Within r2SCAN, a Ga atom (neighbours O at 1.80, 1.87 and 1.90 Å; H at 1.60 Å; nearest metal Ga at 2.83 Å; 1.6 Å from the defect) at an O vacancy holding one H (charge +1; as H on metal; the missing O was bonded to 2 Ga and 2 Zn; nearest metals Ga at 1.7 Å, Ga at 2.2 Å, Zn at 2.5 Å, Zn at 2.5 Å and Zn at 2.9 Å) in amorphous Ga-Zn-O with Ga:Zn = 2:1 (remark: such values missed their lab check; a learned potential made the glass) is found to have a ⁷¹Ga quadrupolar coupling constant C_Q of -21.1 MHz and a η (EFG) of 0.77.

A Ga atom (with a share of the trapped electrons; neighbours O at 1.96, 1.97 and 1.97 Å; nearest metal Zn at 2.41 Å; 2.56 Å from the defect) at interstitial H (charge -1; as a hydroxyl; nearest metals Zn at 2.4 Å, Ga at 2.5 Å, Ga at 2.6 Å, Zn at 2.7 Å and Ga at 3.0 Å) in amorphous Ga-Zn-O with Ga:Zn = 1:1 was studied in LAK on r²SCAN geometries (remark: such values missed their lab check; a learned potential made the glass; metals trap two of the electrons; includes a lasting rearrangement of the glass), where its ⁷¹Ga quadrupolar coupling constant C_Q equals 36.2 MHz and its η (EFG) equals 0.58.